DFT results

formula & symmetry & theory & average interband contribution to Im(ε) in the 800–2500 nm range \\
\hline
Zr4PdC2 & Cmcm & r²SCAN & 34 \\
Ta2SiH & No. 140 & r²SCAN & 27 \\
SnTe2 & No. 164 & r2SCAN+rVV10 & 14 \\
Ir2Sc & No. 194 & r²SCAN & 60 \\
PdRh2Zr & No. 123 & r²SCAN & 33 \\
ZrHfSbP & No. 186 & r²SCAN & 35 \\
SnAl4Zn3Ca2 & No. 115 & r²SCAN & 24 \\
SnLa2SrC & No. 123 & r²SCAN & 16 \\
Zn5CuZr & No. 123 & r²SCAN & 31 \\
Ti6OS2 & No. 12 & r²SCAN & 50 \\
Ti10Ge6C & No. 162 & r²SCAN & 29 \\
NiMnCaAs2 & No. 119 & r²SCAN & 21 \\
Pd3Sr3Sb & No. 63 & r²SCAN & 23 \\
WTiC & No. 14 & r²SCAN & 40 \\
CrB-type YGe & No. 63 & r²SCAN & 18 \\
PdNiLaSi2 & No. 119 & r²SCAN & 25 \\
Y4PTe2S & No. 10 & r2SCAN+rVV10 & 16 \\
CuPd8Ge2 & No. 71 & r²SCAN & 46 \\
TaAu3 & Pmmn & r²SCAN & 33 \\
NbHfAs2Te2 & No. 44 & r²SCAN & 9.9 \\
Ba2Zn2GeSi & P-6m2 & r²SCAN & 12 \\
CoFe2Zr3 & No. 65 & r²SCAN & 18 \\
V16SiC4 & No. 12 & r²SCAN & 52 \\
Cu3Zr & No. 59 & r²SCAN & 29 \\
Pd5AlSn & P4/mmm & r²SCAN & 34 \\
Ti2VPtC & P4/mmm & r²SCAN & 26 \\
ZnAu2Ag5 & No. 55 & r²SCAN & 20 \\
NbScH4 & No. 123 & r²SCAN & 33 \\
Sn3CuCa2 & No. 25 & r²SCAN & 15 \\
Al4Au2Zr3 & No. 12 & r²SCAN & 30 \\
Y3Zn2Ga & P4/mmm & r²SCAN & 17 \\
GaCuNb & No. 139 & r²SCAN & 26 \\